First-principles data

Pt4SiGe3 (space group Pm), +1% biaxial strain in the (001) plane by r²SCAN => V/N 16.3 Å³ per atom
BaCaO6Ti2 (space group P4mm), +2% (001) biaxial strain by r²SCAN => theoretical band gap Eg 2.36 eV